DFT results

Crystal; Case; Theory; Remark; Result
the 180° domain wall on (010) in polar orthorhombic (Pca21) ZrO2; with the tetragonal pattern kept and the polar layers shifted by half a cell, strained across the polar axis by 0% along a and -3% along b; GGA-PBEsol; not checked against measurements; "domain wall formation energy (DWE) 346.9 mJ/m²; barrier for the whole wall to move one step, with oxygen staying in its cation tetrahedron 69.7 mJ/m²; polarization jump across the domain wall, O kept within its cation tetrahedron 121.6 μC cm⁻²"
(110) boundary between ferroelectric domains with polarizations 180° apart in tetragonal KNbO₃; both lattice directions normal to the polar axis strained by -3%; GGA-PBEsol; not checked against measurements; "domain wall formation energy (DWE) 50.7 mJ/m²; polarisation change across the domain wall 129.2 μC cm⁻²"
180° ferroelectric domain wall parallel to (010) in the polar orthorhombic (Pca2_1) phase of HfO₂; -1% biaxial strain across the polar axis, wall with polar layers in register and the tetragonal pattern reversed (locally Pbca); r²SCAN+rVV10; not checked against measurements; "domain wall formation energy (DWE) -58.6 mJ/m²; barrier for the whole wall to move one step, with oxygen staying in its cation tetrahedron 563.0 mJ/m²; critical field for rigid domain-wall motion at 0 K with oxygen remaining in its cation tetrahedron 34 MV/cm; polarization jump across the domain wall, O kept within its cation tetrahedron 114.3 μC cm⁻²; expansion normal to the domain wall -3 pm"
180° polarization domain wall on (101̄0) in wurtzite-structure ZnSe; IDB*, zigzag orientation, biaxial strain ε = +3% in the plane normal to [0001]; HSE06 on r²SCAN+rVV10 geometries; not checked against measurements; "domain wall formation energy (DWE) 93.1 mJ/m²; energy barrier for domain-wall motion by one step, per unit area 190.7 mJ/m²"
180° polarization domain wall on (101̄0) in wurtzite-structure Al₀.₈₇₀B₀.₁₃₀N; IDB* boundary (zigzag), random-alloy model with 216 sites, one configuration only; HSE06 on r²SCAN+rVV10 geometries; not checked against measurements; "domain wall formation energy (DWE) 229 mJ/m²; average activation energy per unit wall area for moving a flat domain wall by one step 494 mJ/m²"
R3c-LiTaO₃, 180° wall on (112̄0); Y-wall, c-plane biaxial strain -1%; GGA-PBEsol; not checked against measurements; "domain wall formation energy (DWE) 74.2 mJ/m²; energy barrier for domain-wall motion by one step, per unit area 27.3 mJ/m²; polarisation change across the domain wall 122.2 μC cm⁻²"
180° ferroelectric domain wall parallel to (100) in the polar orthorhombic (Pca2_1) phase of Zr₀.₇₅Hf₀.₂₅O₂; with the tetragonal pattern kept and the polar layers shifted by half a cell, cations ordered with one Hf in each 12-atom cell; r²SCAN; "not checked against measurements; the cell's two walls may interact"; "domain wall formation energy (DWE) 355.1 mJ/m²; barrier for the whole wall to move one step, with oxygen staying in its cation tetrahedron 8.3 mJ/m²"
180° ferroelectric domain wall parallel to (110) in the polar orthorhombic (Pca2_1) phase of Hf₀.₅Zr₀.₅O₂; a twin that exchanges a and b, by the operation (b,a,-c), cations ordered in planes that alternate along c; LDA on r²SCAN+rVV10 geometries; not checked against measurements; "domain wall formation energy (DWE) 522.8 mJ/m²; barrier for the whole wall to move one step, with oxygen staying in its cation tetrahedron 90.7 mJ/m²"
the 180° domain wall on (21-30) in wurtzite InN; an IDB* with a kink every 2½ cells, whose step moves those kinks, at +4% biaxial strain across the polar axis; r²SCAN; "not checked against measurements; one structure has almost no gap"; "domain wall formation energy (DWE) 181.4 mJ/m²; energy barrier for domain-wall motion by one step, per unit area 81.4 mJ/m²"
the 180° domain wall on (10-10) in wurtzite MgS; the zigzag inversion boundary IDB*, at -3% biaxial strain across the polar axis; r²SCAN; not checked against measurements; "domain wall formation energy (DWE) 104.7 mJ/m²; energy barrier for domain-wall motion by one step, per unit area 267.2 mJ/m²; polarisation change across the domain wall 122.1 μC cm⁻²"
180° polarization domain wall on (112̄0) in wurtzite-structure BN; armchair inversion domain wall, biaxial strain of -4% normal to the polar axis; GGA-PBEsol; not checked against measurements; "domain wall formation energy (DWE) 1127.2 mJ/m²; energy barrier for domain-wall motion by one step, per unit area 1059.8 mJ/m²; polarisation change across the domain wall 458.7 μC cm⁻²"
the 180° domain wall on (11-20) in wurtzite Al0.750Y0.250N; the armchair inversion boundary, one random arrangement of 240 sites; r²SCAN+rVV10; not checked against measurements; domain wall formation energy (DWE) 236 mJ/m²
the 180° domain wall on (21-30) in wurtzite AlN; an IDB* with a kink every 2½ cells, whose step moves those kinks, at -4% biaxial strain across the polar axis; r²SCAN; not checked against measurements; "domain wall formation energy (DWE) 330.6 mJ/m²; energy barrier for domain-wall motion by one step, per unit area 303.5 mJ/m²; polarisation change across the domain wall 309.0 μC cm⁻²"
180° polarization domain wall on (112̄0) in wurtzite-structure GaN; armchair inversion domain wall, biaxial strain of -3% normal to the polar axis; GGA-PBEsol; not checked against measurements; "domain wall formation energy (DWE) 444.7 mJ/m²; energy barrier for domain-wall motion by one step, per unit area 391.4 mJ/m²; polarisation change across the domain wall 293.4 μC cm⁻²"
the 180° domain wall on (31-40) in wurtzite AgI; an IDB* with a kink every 3½ cells, whose step moves those kinks; r²SCAN+rVV10; "not checked against measurements; a lower form on the path isn't counted"; "domain wall formation energy (DWE) -2.9 mJ/m²; energy barrier for domain-wall motion by one step, per unit area 17.4 mJ/m²"
the 180° domain wall on (10-10) in wurtzite Al0.667Mg0.222Ta0.111N; the zigzag inversion boundary IDB*, one random arrangement of 216 sites; HSE06 on r²SCAN+rVV10 geometries; "not checked against measurements; the walls aren't all flat"; "domain wall formation energy (DWE) 195 mJ/m²; average activation energy per unit wall area for moving a flat domain wall by one step 310 mJ/m²"
180° polarization domain wall on (213̄0) in wurtzite-structure SiC; stepped IDB* (a kink each 2½ cells), propagating through movement of those kinks; GGA-PBEsol; not checked against measurements; "domain wall formation energy (DWE) 536.7 mJ/m²; energy barrier for domain-wall motion by one step, per unit area 355.3 mJ/m²; polarisation change across the domain wall 381.6 μC cm⁻²"
180° polarization domain wall on (213̄0) in wurtzite-structure Al₀.₅₀₀Ga₀.₅₀₀N; IDB*-type boundary kinked every 2½ cells, advancing by displacement of its kinks, a single 216-site random arrangement; r²SCAN on r²SCAN+rVV10 geometries; not checked against measurements; domain wall formation energy (DWE) 333 mJ/m²
180° polarization domain wall on (213̄0) in wurtzite-structure MgSe; stepped IDB* (a kink each 2½ cells), propagating through movement of those kinks; r²SCAN+rVV10; not checked against measurements; "domain wall formation energy (DWE) 95.1 mJ/m²; energy barrier for domain-wall motion by one step, per unit area 63.3 mJ/m²; threshold field for barrier-free displacement of the whole domain wall at 0 K 19 MV/cm; polarisation change across the domain wall 101.0 μC cm⁻²"
the 180° domain wall on (11-20) in wurtzite GaP; the armchair inversion boundary, at -3% biaxial strain across the polar axis; r²SCAN+rVV10; not checked against measurements; "domain wall formation energy (DWE) 381.3 mJ/m²; energy barrier for domain-wall motion by one step, per unit area 344.9 mJ/m²; polarisation change across the domain wall 201.4 μC cm⁻²"
180° polarization domain wall on (213̄0) in wurtzite-structure ZnO; IDB* with kinks 2.5 u.c. apart, migration step = shift of the existing kinks, -4% biaxial strain ⊥ c; GGA-PBEsol; not checked against measurements; "domain wall formation energy (DWE) 232.6 mJ/m²; energy barrier for domain-wall motion by one step, per unit area 144.7 mJ/m²; polarisation change across the domain wall 207.0 μC cm⁻²"
the 180° domain wall on (10-10) in wurtzite Zn0.833Mg0.167O; the zigzag inversion boundary IDB*, one random arrangement of 216 sites; PBEsol on r²SCAN+rVV10 geometries; not checked against measurements; "domain wall formation energy (DWE) 159 mJ/m²; average activation energy per unit wall area for moving a flat domain wall by one step 224 mJ/m²"
180° polarization domain wall on (101̄0) in wurtzite-structure Al₀.₈₃₃Sc₀.₀₈₃B₀.₀₈₃N; IDB* boundary (zigzag), random-alloy model with 216 sites, one configuration only; PBEsol on r²SCAN+rVV10 geometries; "not checked against measurements; the walls aren't all flat"; "domain wall formation energy (DWE) 249 mJ/m²; average activation energy per unit wall area for moving a flat domain wall by one step 460 mJ/m²"
180° polarization domain wall on (101̄0) in wurtzite-structure Al₀.₇₄₁Mg₀.₁₃₀Hf₀.₁₃₀N; IDB* boundary (zigzag), random-alloy model with 216 sites, one configuration only; PBEsol on r²SCAN+rVV10 geometries; not checked against measurements; "domain wall formation energy (DWE) 166 mJ/m²; average activation energy per unit wall area for moving a flat domain wall by one step 315 mJ/m²"
180° polarization domain wall on (101̄0) in wurtzite-structure Al₀.₅₇₄Mg₀.₂₁₃Ti₀.₂₁₃N; IDB* boundary (zigzag), random-alloy model with 216 sites, one configuration only; PBEsol on r²SCAN+rVV10 geometries; not checked against measurements; "domain wall formation energy (DWE) 178 mJ/m²; average activation energy per unit wall area for moving a flat domain wall by one step 270 mJ/m²"
the 180° domain wall on (21-30) in wurtzite Zn0.750Mg0.250O; an IDB* with a kink every 2½ cells, whose step moves those kinks, one random arrangement of 216 sites; PBEsol on r²SCAN+rVV10 geometries; not checked against measurements; domain wall formation energy (DWE) 175 mJ/m²
180° polarization domain wall on (112̄0) in wurtzite-structure Al₀.₉₅₈La₀.₀₄₂N; armchair IDB, one random alloy configuration, 240 sites; r²SCAN on r²SCAN+rVV10 geometries; not checked against measurements; "domain wall formation energy (DWE) 255 mJ/m²; average activation energy per unit wall area for moving a flat domain wall by one step 284 mJ/m²"
180° polarization domain wall on (213̄0) in wurtzite-structure Al₀.₉₁₇Sc₀.₀₈₃N; IDB*-type boundary kinked every 2½ cells, advancing by displacement of its kinks, a single 216-site random arrangement; r²SCAN on r²SCAN+rVV10 geometries; not checked against measurements; domain wall formation energy (DWE) 247 mJ/m²
180° polarization domain wall on (101̄0) in wurtzite-structure Al₀.₉₂₆Zn₀.₀₃₇Hf₀.₀₃₇N; IDB* boundary (zigzag), random-alloy model with 216 sites, one configuration only; r²SCAN on r²SCAN+rVV10 geometries; not checked against measurements; "domain wall formation energy (DWE) 223 mJ/m²; average activation energy per unit wall area for moving a flat domain wall by one step 486 mJ/m²"
the 180° domain wall on (10-10) in wurtzite Al0.870La0.130N; the zigzag inversion boundary IDB*, one random arrangement of 216 sites; LDA on r²SCAN+rVV10 geometries; "not checked against measurements; the walls aren't all flat"; "domain wall formation energy (DWE) 196 mJ/m²; average activation energy per unit wall area for moving a flat domain wall by one step 537 mJ/m²"
180° polarization domain wall on (112̄0) in wurtzite-structure Al₀.₁₆₇Sc₀.₄₁₇Ga₀.₄₁₇N; armchair IDB, one random alloy configuration, 240 sites; HSE06 on r²SCAN+rVV10 geometries; not checked against measurements; "domain wall formation energy (DWE) 206 mJ/m²; average activation energy per unit wall area for moving a flat domain wall by one step 148 mJ/m²"